First-principles data

CuSn<sub>6</sub>Ti<sub>10</sub> in P-31m by r2SCAN => calculated density 6.60 g/cc, formation energy ΔE<sub>cp</sub> relative to the most competing phases 17 meV atom⁻¹, cohesive energy (E<sub>coh</sub>) 4.51 eV/atom, electronic density of states at the Fermi level N(E<sub>F</sub>) 0.69 per eV per atom